DFT results

crystal & system & method & result \\
\hline
Nb in place of one Si atom in the top plane of the Si-terminated IrSi(011) surface & axes b < a < c & rev-vdW-DF2 & height of Nb above the clean surface's top atoms 0.47 Å; displacement of Nb from the lattice site 0.49 Å; distance from Nb to the nearest Ir 2.52 Å; distance from Nb to the nearest Si 2.83 Å; Bader charge of Nb 1.19 e; largest displacement of a host atom 0.19 Å \\
Nb_Cu in Cu(110) (site depth 3.7 Å) & - & rev-vdW-DF2 & height of Nb above the clean surface's top atoms -3.68 Å; displacement of Nb from the lattice site 0.06 Å; distance from Nb to the nearest Cu 2.58 Å; Bader charge of Nb 0.96 e; largest displacement of a host atom 0.15 Å \\